Simulation summary

- wurtzite GaN (P63mc), Fe on Ga's site next to interstitial H, in its lowest form at each charge: DD-r²SCAN (remark: not checked against measurements) (+1/0) donor level above the valence band 1.68 eV, rate of change with pressure of E<sub>T</sub> − E<sub>V</sub> for the (+1/0) level 3 meV/GPa, ∂(E<sub>CBM</sub> − ε(+1/0))/∂P 35 meV/GPa
- cubic cadmium sulphide (F-43m, No. 216), Te<sub>S</sub>: DD-RSH-CAM (+2/0) transition level above the valence band 0.37 eV, (+2/0) transition level below the conduction band 2.31 eV
- free-standing Janus WSSe ML (2H) containing Ti at one W site: dielectric-dependent range-separated hybrid r²SCAN (remark: depends on the cell's size; such values missed their lab check) (+1/0) donor level above the valence band 0.24 eV, (+1/0) donor level below the conduction band 2.52 eV, (+1/0) charge transition level relative to the vacuum level -5.87 eV
- substitutional Pb on the Ga site in freestanding GaSe monolayer: dielectric-dependent range-separated hybrid r²SCAN (remark: such values missed their lab check) (+1/0) donor level above the valence band 1.84 eV, (+1/0) donor level below the conduction band 1.90 eV, (+1/0) charge transition level relative to the vacuum level -4.95 eV, (0/-1) acceptor level above the valence band 2.49 eV, (0/-1) acceptor level below the conduction band 1.25 eV, (0/-1) charge transition level relative to the vacuum level -4.30 eV
- rhombohedral Bi2Se3 (R-3m), interstitial Fe: r²SCAN+rVV10 with HSE06 band edges (remark: a lower state may be missing; spin-orbit coupling matters here, and is left out; less sure for a partly filled d or f shell; this method missed its lab check) (+3/+2) triple donor level above the valence band 0.42 eV, (+3/+2) triple donor level below the conduction band 0.39 eV
- aluminum nitride, C<sub>N</sub>-V<sub>Al</sub> pair, M<sub>tot</sub> = 0 μ_B at q = 0, M<sub>tot</sub> = 1 μ_B at q = -1, metastable state at q = -1: HSE06 (remark: it has rearranged away from the named sites; one charge is never the lowest (negative U); the same atoms are lower as another defect) (0/-1) acceptor level above the valence band 4.07 eV, (0/-1) acceptor level below the conduction band 1.52 eV
- bixbyite In2O3 (Ia-3), N on O's site next to interstitial H, net spin 0 μB at charge +2 and 1 μB at charge +1, in a metastable form at charge +2: HSE06 (remark: one charge is never the lowest (negative U)) (+2/+1) double donor level above the valence band 1.17 eV, (+2/+1) double donor level below the conduction band 1.43 eV
- gallium(III) phosphide, Mg<sub>Ga</sub>-V<sub>P</sub> pair, most favourable atomic arrangement for each defect charge: HSE06 (remark: not checked against measurements) (0/-1) acceptor level above the valence band 1.47 eV, rate of change with pressure of E<sub>T</sub> − E<sub>V</sub> for the (0/-1) level -35 meV/GPa, ∂(E<sub>CBM</sub> − ε(0/-1))/∂P 15 meV/GPa
- B-niobium(V) oxide, Pt<sub>Nb</sub>: r²SCAN with HSE06 band edges (remark: spin-orbit coupling matters here, and is left out; less sure for a partly filled d or f shell; a lower state may be missing; a charge may not be stable; the host's gap is unsure) (-1/-2) double acceptor level above the valence band 3.62 eV, (-1/-2) double acceptor level below the conduction band 0.44 eV
- luzonite Ga3AlAs4 (P-43m), Cr on Ga's site, an ordered alloy: DD-RSH-CAM (remark: less sure for a partly filled d or f shell; this method missed its lab check) (0/-1) acceptor level above the valence band 0.46 eV, (0/-1) acceptor level below the conduction band 1.43 eV
- orthorhombic PZO, Ge<sub>Pb</sub>, site 4g, CN = 4 (O), d<sub>avg</sub> = 2.50 Å: HSE06 (remark: a charge may not be stable; the host's gap is unsure) (0/-2) transition level above the valence band 3.81 eV, (0/-2) transition level below the conduction band 0.11 eV
- Al<sub>7</sub>BN<sub>8</sub> (Cm, No. 8), W<sub>i</sub>, chemically ordered alloy: HSE06 (remark: a lower state may be missing; spin-orbit coupling matters here, and is left out; less sure for a partly filled d or f shell; the host's gap may be too narrow; this method missed its lab check) (+2/+1) double donor level above the valence band 1.71 eV, (+2/+1) double donor level below the conduction band 3.34 eV, (+1/0) donor level above the valence band 2.28 eV, (+1/0) donor level below the conduction band 2.76 eV
- isolated In adatom on an unsupported 1T-ZrS<sub>2</sub> monolayer: rev-vdW-DF2 (remark: a shallow level, mostly set by the cell's size; depends on the cell's size; such values missed their lab check) (+1/0) donor level above the valence band 0.94 eV, (+1/0) donor level below the conduction band 0.20 eV, (+1/0) charge transition level relative to the vacuum level -5.66 eV
- alpha-quartz germania (P3<sub>1</sub>21, No. 152), F<sub>O</sub>-F<sub>O</sub> pair, most favourable atomic arrangement for each defect charge: HSE06 (remark: the pair may not be bound; its two charges lie on unlike sites or axes; not checked against measurements) (0/-2) transition level above the valence band 5.40 eV
- beta-gallium(III) oxide (C2/m, No. 12), Re<sub>Ga</sub>, Ga site type: 6 × O at mean 2.00 Å, spin polarization 0 μB at q = +4 and 1 μB at q = +3, metastable minimum used for q = +4: HSE06 (+4/+3) transition level above the valence band 0.41 eV, (+4/+3) transition level below the conduction band 3.80 eV
- single interstitial Al atom in a-GeSe, ensemble mean over amorphous models, lowest-energy site in each: HSE06 on r²SCAN geometries (remark: not checked against measurements; a learned potential made the glass) (+3/+1) transition level above the valence band 0.20 eV